crystal; symmetry; system; functional; remark; result
W2RuNi2Si4; P3m1; (11-20) surface, 5.9 Å film; r²SCAN+rVV10; -; work function 4.72 eV
(11-20)-oriented rhombohedral Sr2AsI surface; R-3m; film thickness 18.2 Å; HISS; -; ionization potential 3.96 eV
orthorhombic Au3AgLa6; Amm2; -; MACE-MPA-0 (machine-learned potential); -; "highest zone-centre vibration of the computed cell 94.54 cm⁻¹; energy of mixing from La3Au2 and La3Ag2 in the I4/mmm structure 0.454 meV/atom"
rhombohedral Mo2C; R-3m; -; BEEF-vdW; -; "density of states within about 0.2 eV of the Fermi level 0.566 states/eV per atom; mean Fermi velocity 5.272 10⁵ m/s"
HfZr3S8; P2/m; -; LDA; doubtful; mean electron mass 0.60 electron masses
(1 0 0)-oriented tetragonal NiSr2O3Cl surface; P4/nmm; film thickness 7.6 Å; HISS; -; electron affinity 4.79 eV
triclinic ordered Ba0.5Sr0.5Al2O4; P1; -; PBEsol; -; bulk modulus 81 GPa
hexagonal Cu2MgBa; P63/mmc; -; PET-MAD-S 1.6 (machine-learned potential); -; "shear modulus (Hill average) 13.91 GPa; Young's modulus (Hill average) 37.44 GPa; elastic constant C11 72.58 GPa; elastic constant C12 42.02 GPa; elastic constant C13 20.73 GPa; elastic constant C33 59.73 GPa"